Computed values

When MgS3Zn2 (Cmc2_1) is calculated with HSE, the calculated VBM–CBM gap is 3.73 eV. We ran PET-OMAD-S (machine-learned potential) on CuN2Sb (I-42d) (remark: without LO-TO splitting) and found that its highest optical phonon frequency at Γ is 591 cm⁻¹. We ran MACE-MPA-0 (machine-learned potential) on O6PdV2 (C2/m) (remark: without LO-TO splitting) and found that its highest optical phonon frequency at Γ is 926 cm⁻¹. We ran SOGGA on AlLiSe2 (I-42d) (remark: doubtful: it includes the strain energy of another functional's geometry) and found that its ΔEf is -0.99 eV atom⁻¹.